Computed values

formula  space group  case  measured  method  remark  result
ScTiCo₂Si₂  P2₁/m  -  -  DFT-r2SCAN  -  largest atomic moment 0.89 μB; magnetisation 0.00 T; size of the spin polarisation at Fermi level 3 %; lead of parallel spins over the best other order -18 meV per magnetic atom
Ca₄Al₂Sb₂Te₃  R3̄m  -  -  DFT-HSE06  -  calculated band gap 0.96 eV
Ca2LaMg2Ge2O8(AsO4)  Ibca  -  -  DFT-r2SCAN  -  shear modulus 69 GPa; Young's modulus 176 GPa
Mn₁₃Ge₂  P1̄  -  -  DFT-r2SCAN  -  density 6.43 g/cm³; energy above competing phases 51 meV/atom; cohesive energy 3.35 eV/atom; states at Fermi level 0.52 per eV per atom
K₂Pb₂Te₃  I2₁3  -  -  r2SCAN+rVV10  -  shear modulus 12 GPa; Young's modulus 30 GPa
LuIn(BO₃)₂  R3̄  -  -  DFT-r2SCAN  -  volume 10.9 Å³ per atom
Hf12N13  R-3  -  -  DFT-r2SCAN  -  net magnetic moment 0.00 μB per atom
rock salt aluminum nitride  -  -  AlN (hexagonal, P63mc): formation enthalpy = -318 kJ/mol, or -1.65 eV/atom (298.15 K)  DFT-r2SCAN  -  formation energy -1.46 eV per atom
Nd₃Si₆N₁₁  P2₁/c  -  -  DFT-r2SCAN  4f moments left out  net magnetic moment 0.00 μB per atom
Cr23C6-type Fe₂₃B₆  Fm3̄m  -  density = 7.38 g/cm³ (cubic)  DFT-r2SCAN  -  density 7.39 g/cm³; energy above competing phases 33 meV/atom; cohesive energy 5.10 eV/atom; states at Fermi level 0.51 per eV per atom
La₂W₂O₉  P2₁/c  (101) surface  -  DFT-r2SCAN  perhaps lowered by a distortion  surface energy 0.86 J/m²
stannite copper zinc germanium sulfide  I4̄2m  (001) surface  -  DFT-r2SCAN  -  ionization potential 4.92 eV
LaSnGe  Cmcm  (151) surface  -  DFT-r2SCAN  perhaps lowered by a distortion  surface energy 0.68 J/m²
Zr₁₆Ge₁₆Sb₅As₂Te₉  P2  -  -  DFT-r2SCAN  -  density 7.36 g/cm³; energy above competing phases 26 meV/atom; cohesive energy 4.79 eV/atom; states at Fermi level 0.23 per eV per atom
NaMgP  P4/nmm  -  -  DFT-r2SCAN  -  formation energy -0.77 eV per atom
BiTiRuO₆  P312  -  -  r2SCAN+rVV10  -  density-of-states mass of the electrons 3.52 mₑ; density-of-states mass of the holes 0.59 mₑ; electrons' least distance to the next band, among the states near their edge 0.11 eV; electron mass in the lightest direction 2.65 mₑ; electron mass in the heaviest direction 2.74 mₑ; distance from the electrons' edge to the other spin's 0.00 eV